| Crystal | Space group | Functional | Result |
|---|---|---|---|
| BaFe2TiO6 | Cm | r2SCAN+U | mass density 5.25 g/cm³; signed distance to the hull of all other phases (positive above) 77 meV atom⁻¹ |
| Mo2YN5 | Cmce, orthorhombic | DFT-r2SCAN | mass density 6.74 g/cm³; signed distance to the hull of all other phases (positive above) -64 meV atom⁻¹; cohesive energy Ec 5.84 eV per atom |